Calculated properties

Calculations on a W interstitial defect (W_i) in AlSb with DD-RSH-CAM (remark: a lower state may be missing; spin-orbit coupling matters here, and is left out; a less sure level; less sure for a partly filled d or f shell; this method missed its lab check) yield a charge-state transition level (+1/0) referenced to the VBM of 0.62 eV and a donor ionization energy (+1/0) of 1.17 eV. With vdW-DF2, we obtain for AlHMe2 adsorbed on bare Mo(110) (coverage 0.89 per nm², reacted: split into AlCH3 (on Mo), H (on Mo) and CH3 (on Mo), 1 Al-H and 1 Al-C bonds opened) (remark: the same calculation in r2SCAN+rVV10 missed its lab check; counts from the monomer, though the vapour can be largely dimers; other products may be lower) a reactive chemisorption energy, gas-phase reference (negative = exothermic) of -2.06 eV. Calculations on gaseous AlH(OiPr) (name: hydrido(isopropoxo)aluminium) with ωB97M-V//ωB97X-D3(BJ) yield a cation energy change on optimisation from the neutral molecule's geometry of -0.99 eV and an E(anion, optimized) − E(anion, neutral geometry) of -0.35 eV. With LAK on r²SCAN geometries, we obtain for a Ga atom (bonded to 4 O at 1.80 to 1.89 Å) (the higher in coupling of 2 such) in amorphous Ga-Zn oxide (Ga:Zn = 5:1) (defect-free, quenched sample 2) (remark: such values missed their lab check; a learned potential made the glass) a ⁷¹Ga quadrupolar coupling constant C_Q of -14.8 MHz. With r²SCAN + defect scattering theory, we obtain for Co on Ni's site in NiAl (Pm-3m) (remark: not checked against measurements; it's magnetic in only some functionals) a residual resistivity per atomic percent in the dilute limit of 1.92 μΩ cm per at.%. With r²SCAN, we obtain for an O atom (bonded to 2 In, 1 Ga and 1 Zn; to 1 In, 1 Ga and 1 Zn without the defect; 2.81 Å from the defect) at an O vacancy (charge 0; the missing O was bonded to 1 In, 1 Ga and 1 Zn; nearest metals Ga at 1.5 Å, Zn at 1.7 Å, In at 2.4 Å, Zn at 3.2 Å and In at 3.7 Å) in amorphous multicomponent oxide with In, Ga and Zn cations in a mole ratio of 5:1:6 (remark: not checked against measurements; a learned potential made the glass; with the core hole its sign may differ) an initial-state O 1s binding energy relative to the average for oxygen in the defect-free film of 0.17 eV and an initial-state O 1s core-level shift (CLS) from the same atom's binding energy in the pristine structure of -0.05 eV. Calculations on Zn on B's site in free-standing monolayer h-BN with HSE06 (remark: depends on the cell's size; a lower bound, as the guest's own compounds aren't counted; not checked against measurements) yield a neutral-state formation energy at B-rich chemical potentials, with hexagonal close-packed zinc as the Zn source of 7.15 eV and a neutral-state formation energy at N-rich chemical potentials, with hexagonal close-packed zinc as the Zn source of 4.48 eV. With r²SCAN+rVV10, we obtain for monoclinic (P21/c) ZrO2 with Gd on 6.25% of the cation sites and compensating vacancies on 1.56% of the O sites (clamped to the polar phase's (111) plane at +1% biaxial strain, in its own lowest orientation, one quasi-random Zr30Gd2O63 cell) (remark: not checked against measurements) a shortest edge length of the pseudo-cubic unit cell of 4.995 Å, an intermediate edge length of the pseudocubic cell of 5.125 Å and a largest pseudocubic lattice parameter of 5.330 Å. With r²SCAN + Boltzmann transport with a constant mean free path, we obtain for CaPdIn2 (#63) (r2SCAN cell and atomic positions, with b > c > a) (remark: not checked against measurements) a relative resistivity change in a transverse magnetic field (orbital effect, averaged over three axes, B times mean free path of 100 T nm) of 2.6 %, a relative resistivity change in a transverse magnetic field (orbital effect, averaged over three axes, B times mean free path of 1000 T nm) of 55 %, an orbital magnetoresistance with field parallel to current (average of three axes, B times mean free path = 100 T nm) of 0.97 % and an orbital magnetoresistance with field parallel to current (average of three axes, B times mean free path = 1000 T nm) of 21 %. With RPBE//rev-vdW-DF2, we obtain for CH2CH(ads) on Si-terminated WSi2(112), tetragonal phase (remark: the same calculation in rev-vdW-DF2 missed its lab check) a formation energy w.r.t. CH4(g) + H2(g) of 2.33 eV. Calculations on the reaction Ru(CO)(PH3)⁺(g) → Ru(PH3)⁺(g) + CO(g) with ωB97M-V//ωB97X-D3(BJ) (remark: not checked against measurements) yield a reaction energy for dissociation at 0 K of 1.62 eV. With r²SCAN on r²SCAN+rVV10 geometries, we obtain for 2H-WSe2 (space group P63/mmc) with Nb replacing 2% of the W atoms (3.2×10²⁰ cm⁻³) (undoped r2SCAN+rVV10 cell shape and volume, layered bulk with periodically placed neutral dopants) (remark: not checked against measurements) a spin-orbit correction to the Fermi level's depth below the valence band maximum of the undoped host with rigid bands at the same hole density of -0.033 eV.